Q: What does HSE06 give for a gallium dangling bond back-bonded to three nitrogen atoms near the interface of SiO₂ on polar Al₀.₂₅Ga₀.₇₅N faces (0.6 Å into the Al0.25Ga0.75N from interface 1, the metal face, (0001), of Al0.25Ga0.75N against SiO2, total charge 0, reaction: among the atoms of Ga-H + H2O, a step that breaks Ga-H and O-H and forms Ga-O and H-H) (remark: one path at one site in one model; not checked against measurements)?
A: The initial-state energy relative to the isolated neutral passivated site and gas-phase H₂O is -2.11 eV and the energy of the final state with respect to the neutral passivated site alone and a free H₂O molecule is -1.02 eV.

Task: estimate the HSE06 result for F on O's site in amorphous Ga-Zn oxide (Ga:Zn = 1:2) (at an O site originally bonded to Zn at 1.95 Å, Zn at 1.97 Å, Zn at 2.00 Å, Zn at 2.02 Å) (remark: a learned potential made the glass; not checked against measurements; one site in one model; includes a lasting rearrangement of the glass).
Answer: energy change on filling the oxygen vacancy from ½F₂ (charge 0 before and +1 after, Fermi level at the conduction band edge, negative if favourable) -4.98 eV and energy change on filling the oxygen vacancy from ½F₂ (charge +2 before and +1 after, Fermi level at the conduction band edge, negative if favourable) -5.45 eV